Compound, Space group, Case, Functional, Mean density of states in a window of roughly ±0.4 eV centred on E_F [states/eV per atom]
ordered PtS₀.₈SeTe₀.₂, "P3m1, No. 156", "neutral Se-on-S antisite defect (Se_S) (site 2 of 4), calculated in a cell of 45 atoms", r2SCAN+D3(BJ), 0.236